formula & space group & theory & remark & adsorption energy of H less that of CO by RPBE [eV] \\
\hline
Pt2Si & I4/mmm & RPBE & +0.04 eV on another face & 1.14 \\